Computed values

tetragonal calcium difluoride (I4/mmm), neutral fluorine-site vacancy, in-plane strain: +1.5% biaxial, plane: (001), cell size: 24 atoms, μ_Ca at the Ca-rich limit / GGA-PBE (remark: doubtful: it includes the strain energy of another functional's geometry) / energy of formation: 0.76 eV
hexagonal BeTiB (P6̄m2), neutral beryllium-site vacancy, 24-site supercell, all Δμ = 0 relative to the elemental phases / GGA-PBEsol (remark: doubtful: it includes the strain energy of another functional's geometry) / energy of formation: 2.73 eV
tetragonal K₃TaO₈ (I4̄2m), neutral oxygen-site vacancy (5-fold site), 24-site supercell, all Δμ = 0 relative to the elemental phases / r²SCAN / energy of formation: -0.05 eV
rhombohedral Sb2Se3 (R-3m), neutral Sb vacancy, 35-atom cell, Se-rich / PBE+D3 (remark: doubtful: it includes the strain energy of another functional's geometry) / energy of formation: 0.95 eV
tetragonal zinc germanium diphosphide (P4̄m2), neutral phosphorus antisite on the zinc site, 32-site supercell, all Δμ = 0 relative to the elemental phases / GGA-PBEsol / energy of formation: 2.76 eV
trigonal ordered Sn₀.₂₅Si₀.₇₅ (P3m1), neutral silicon-site vacancy (next to 4 Si), 36-site supercell, μ_Si at the Si-rich limit / r²SCAN (remark: doubtful) / energy of formation: 1.16 eV
hexagonal ordered W₀.₅Mo₀.₅Se₂ (P6̄m2), neutral molybdenum antisite on the selenium site (next to 3 W), 24-site supercell, all Δμ = 0 relative to the elemental phases / rVV10 / energy of formation: 4.72 eV
GeAsSe, neutral germanium-site vacancy (site 1 of 2) in a sheet, 24-site supercell, all Δμ = 0 relative to the elemental phases / PET-OMat-S (machine-learned potential) / energy of formation: 2.09 eV
monoclinic Mg₂AlInP₂O₁₀ (P2₁), neutral lithium at an interstitial site, 32-site supercell, all Δμ = 0 relative to the elemental phases / AM05 (remark: doubtful: it includes the strain energy of another functional's geometry) / energy of formation: -0.11 eV
α-quartz beryllium difluoride, neutral beryllium-site vacancy, 27-site supercell, μ_Be at the Be-rich limit / PET-OMat-S (machine-learned potential) / energy of formation: 11.82 eV
hexagonal copper(II) sulphide, neutral sulfur-site vacancy (4-fold site), 36-site supercell, μ_S at the S-rich limit / LDA (remark: doubtful: it includes the strain energy of another functional's geometry) / energy of formation: 2.07 eV
monoclinic ordered Cd₀.₅Hg₀.₅S (Cm), neutral sulfur-site vacancy (next to 1 Cd and 3 Hg), biaxially strained by -2.4% in the (101̄0) plane, supercell of 32 atoms, pure-element chemical potentials / rev-vdW-DF2 (remark: doubtful: it includes the strain energy of another functional's geometry) / energy of formation: 0.81 eV
ZrAs2 (Pnma), neutral Zr vacancy, 24-atom cell, Zr-rich / GGA-PBE / energy of formation: 3.95 eV
monoclinic InGaAl₂Sb₄ (Pm), neutral antimony antisite on the gallium site, 32-site supercell, all Δμ = 0 relative to the elemental phases / GGA-PBEsol / energy of formation: 1.51 eV
rhombohedral Mg₂TiGeO₆ (R3), neutral germanium antisite on the magnesium site (site 2 of 2), 40-site supercell, all Δμ = 0 relative to the elemental phases / r²SCAN / energy of formation: 5.57 eV
rock-salt calcium monotelluride (Fm3̄m), neutral calcium-site vacancy, 32-site supercell, μ_Te at the Te-rich limit / MACE-MPA-0 (machine-learned potential) / energy of formation: 0.63 eV